DFT results

Formula	Symmetry	System	Theory	Result
ordered W0.75Mo0.25Te2	#6	+3% equibiaxial strain in (001), other strain components zero	PBEsol	electronic DOS in a window of about ±0.4 eV centered on the Fermi energy 0.346 states/eV per atom
orthorhombic CuBa2Tl2O6	#64	-0.8% (001) biaxial strain	PBE	electronic DOS in a window of about ±0.4 eV centered on the Fermi energy 0.136 states/eV per atom; strain energy Es 1.102 meV per atom
rock-salt ZrN	#225	-	LAK	electronic DOS in a window of about ±0.4 eV centered on the Fermi energy 0.301 states/eV per atom
Ti2CoO4	#227	lattice fixed to that of CoCr2O4	optB88-vdW	electronic DOS in a window of about ±0.4 eV centered on the Fermi energy 0.673 states/eV per atom; spin polarisation near the Fermi level -58.71 %; highest spin moment of any atom 2.089 Bohr magnetons